| Formula | Symmetry | Theory | Remark | Energy of mixing ΔE_mix (reference states: Ti3CoRh2 and Ti3CuRh2, both in space group P4/mmm) [meV atom⁻¹] |
|---|---|---|---|---|
| Ti6CoCuRh4 | I4/mmm | DFT-LDA | doubtful: it includes the strain energy of another functional's geometry | 9.880 |